First-principles data

Compound  Symmetry  Theory  λ
LaThB₂N₂  Amm2  linear response in PBEsol  0.25
Zr2ReAg  P4/mmm  linear response in PBEsol  0.70
Rh₂HgBi₃  Fmm2  linear response in PBEsol  0.45
Na₂PdH₅  P4/mmm  linear response in PBEsol  0.18
CrB-type HfAl  Cmcm  linear response in PBEsol  0.45
Hf₄Ti₂C  R3̄m  linear response in PBEsol  0.35
LiSn  P2/m  linear response in PBEsol  0.50
Sr₂AgCd  Fm3̄m  linear response in PBEsol  0.42
CaPtSi₃  I4mm  linear response in PBEsol  0.46
CaAlGe  P6₃/mmc  linear response in PBEsol  0.22
CaCu5-type LaCu5  P6/mmm  linear response in PBEsol  0.44
Hf₃Zr₃RhIn₂  P6̄2m  linear response in r2SCAN  0.92
CuAs  P6₃/mmc  linear response in PBEsol  0.72
La₁₀Dy₂Al₃Sn  Pm  linear response in r2SCAN  1.61
Hf₃Si₂  P4/mbm  linear response in PBEsol  0.38
LuZrTcZn  P4mm  linear response in PBEsol  0.44
PbThTe  I4/mmm  linear response in PBEsol  0.26
LaRuSi₃  I4mm  linear response in r2SCAN  0.46
Li5Pd4  P-3m1  linear response in PBEsol  0.19
La₂Pd₂Pb  P4/mbm  linear response in r2SCAN  0.45
BaCd₂  Imma  linear response in PBEsol  0.34
LiAl3  P63/mmc  linear response in PBEsol  0.47
ScAlB₄  P6/mmm  linear response in PBEsol  0.28
Rh₃CdIn₂  P3̄m1  linear response in PBEsol  0.05